Q: What does r²SCAN+SOC give for Au4Cu5Zn [C2/m, monoclinic]?
A: The N(E) within ~0.2 eV of EF is 0.283 states/eV per atom.

Q: What does v2-sregTM give for the (110) surface of FePt2Au [P4/mmm] (5.9 Å film)?
A: The N(E) within ~0.2 eV of EF is 0.766 states/eV per atom, the electron spin polarization in an energy window around EF is -48.62 % and the maximum local spin moment is 3.273 Bohr magnetons.

Q: What does vdW-DF3-opt2 give for Ba2Au2Sn [Immm, orthorhombic]?
A: The N(E) within ~0.2 eV of EF is 0.347 states/eV per atom.

Task: estimate the MGGAC result for CeRuSn [C2/m, monoclinic] (remark: doubtful: the average over energy may be far from the value at the Fermi level itself, and can even change the other way).
Answer: N(E) within ~0.2 eV of EF 0.862 states/eV per atom

Q: What does r2SCAN give for a (110) slab of LaUAs2 [P4/mmm, tetragonal] (film 5.9 angstroms in thickness)?
A: The N(E) within ~0.2 eV of EF is 0.419 states/eV per atom, the electron spin polarization in an energy window around EF is 85.68 % and the maximum local spin moment is 2.672 Bohr magnetons.

Q: What does r²SCAN+SOC give for a (010) slab of La6PS5 [C2/m, monoclinic] (film 12.4 angstroms in thickness) (remark: doubtful)?
A: The N(E) within ~0.2 eV of EF is 0.406 states/eV per atom.

Task: estimate the r²SCAN+D3(BJ) result for the (110) surface of ZrPdIn2 [P4/mmm] (4.5 Å film).
Answer: N(E) within ~0.2 eV of EF 0.959 states/eV per atom

Q: What does GAM give for a (001) slab of AgCu [P2_1/m, monoclinic] (film 12.0 angstroms in thickness)?
A: The N(E) within ~0.2 eV of EF is 0.293 states/eV per atom.

Task: estimate the LDA result for the (110) surface of ZrNi5Al4 [P4/mmm] (6.1 Å film).
Answer: N(E) within ~0.2 eV of EF 0.625 states/eV per atom

Q: What does PBEsol give for a (110) slab of Hf2NbGe [P4/mmm, tetragonal] (film 9.8 angstroms in thickness)?
A: The N(E) within ~0.2 eV of EF is 0.845 states/eV per atom.

Task: estimate the r2SCAN result for a (101) slab of NbGa [I4_1/amd, tetragonal] (film 10.7 angstroms in thickness).
Answer: N(E) within ~0.2 eV of EF 0.494 states/eV per atom

Q: What does HSE06 give for a (100) slab of SrMg4Ga2 [Cmmm, orthorhombic] (film 9.0 angstroms in thickness) (remark: doubtful)?
A: The N(E) within ~0.2 eV of EF is 0.386 states/eV per atom.